Within DFT-PBEsol, NiO₄W (space group P2/c) is found to have a computed energy gap of 0.36 eV. Experiment gives it a band gap of 2.97 eV (wolframite).

In4PSbAs2 (space group Pmm2) was studied in PBEsol0, where its computed energy gap equals 0.55 eV.

a (001)-oriented wolframite-type O₄ScTa surface (space group P2/c) (7.6-Å-thick slab) was studied in DFT-PBEsol, where its computed energy gap equals 2.97 eV.

Within HSE06@PBE, a (100)-oriented O₂SZn₃ surface (space group Imm2) (5.2-Å-thick slab) is found to have a computed energy gap of 3.29 eV.